Computed values

At the HSE06+D3 level, Sb6SSe3Te5 (Cm) shows a mean atomic volume of 30.0 Å³/atom.

At the r2SCAN+SOC level, the (100) surface of Mg4CuIn (C2/c) (7.6 Å film) (remark: doubtful: it includes the strain energy of another functional's geometry) shows a γ_surf of 0.92 J m⁻².

At the LDA level, the (11-20) surface of YInSnBr6 (P312) (14.8 Å film) shows an ionization potential (IP) of 6.08 eV.

At the PBEsol level, a (001)-oriented surface of Pt2W (Cmcm, No. 63) (4.5 Å slab) shows a γ_surf of 2.25 J m⁻².

According to rev-vdW-DF2, a freestanding sheet of Se4TeZr (P2/m, No. 10) (number of layers: 2) has a cleaving energy of 0.31 J m⁻².

According to r2SCAN, a (001)-oriented surface of CrGe2LiO6 (C2/c, No. 15) (10.2 Å slab) has a conduction band minimum below the vacuum level of 4.91 eV.

According to HSE06+D3(BJ), Ga substituting for Sb (site 2 of 3) in SbTe (P-3m1) (16.7% Ga) has a calculated E_gap (HOMO-LUMO) of 0.000 eV.

According to PBEsol, Co3Mo2Nb2 (P3m1, No. 156) has a mean atomic volume of 13.5 Å³/atom.

At the PBEsol level, neutral Ag_Ni (site 3 of 3) in AgLa2Ni4P3 (P-4m2, No. 115) (calculated in a cell of 30 atoms) shows a mean outward NN displacement Δr around the defect of 0.176 angstrom and a largest displacement of a host atom of 0.198 angstrom.

At the PBEsol level, Bi_Ti in η-Cu3OTi3 (substitution level 1/12) shows a density of states within about 0.4 eV of the Fermi energy of 0.814 states/eV per atom.

At the HSE06 level, Ir3InAl2 (P4/mmm) (remark: doubtful) shows a density of states within about 0.4 eV of the Fermi energy of 0.190 states/eV per atom.

According to r2SCAN, a (110)-oriented surface of Cu4La5Zn (P4/mmm, No. 123) (5.1 Å slab) has a density of states within about 0.2 eV of the Fermi energy of 1.188 states/eV per atom.